DFT results

YSeCl (space group F-43m) by evGW@r²SCAN => calculated energy gap 4.30 eV
CaNi2Si (space group P63/mmc) by AM05 => average DOS within approximately ±0.2 eV of the Fermi level 0.559 states/eV per atom
Cd2Pb2SnS5 (space group R3m), in the unit cell of Mg2Pb2SnS5 by PBEsol => mean NN distance 2.763 Å, ⟨dNN⟩ (Cd site, 6-fold coordination) 2.699 Å
NaErO2 (space group I41/amd) by PBEsol (remark: doubtful) => average DOS within approximately ±0.2 eV of the Fermi level 1.257 states/eV per atom
sinoite (Si2N2O), [001] axis strained uniaxially by -0.5% by PBEsol => strain energy 0.321 meV/atom, uniaxial stress σ (positive in tension) -1.491 GPa
cubic double perovskite Sr2AlTaO6, P = 5 GPa by HSE06 => mean atomic volume 11.5 A^3/atom
MgAgZn2 (space group P4/mmm), in the unit cell of MgPdZn2 by PBEsol (remark: without LO-TO splitting) => maximum zone-center phonon frequency (no LO-TO splitting) 297 cm-1
PbGeP2 (space group I-42d) by PET-OMAD-S (machine-learned potential) => frequency of the highest optical mode at Γ in the computed cell 368.5 cm-1
Ba2CrNbS5O (space group I4mm) by PBEsol (remark: not the ground state) => magnetization M 0.29 Bohr magnetons per atom
La4Te2Se2HF3 (space group Cm) by TASK => calculated energy gap 1.99 eV
Ba4BiTe2Br (space group I4/mmm) by GW (G₀W₀@HSE06) => calculated energy gap 1.45 eV
RbLaS2 (space group R3m), in the unit cell of CsLaS2 by r2SCAN => mean NN distance 3.076 Å, ⟨dNN⟩ (Rb site, 6-fold coordination) 3.540 Å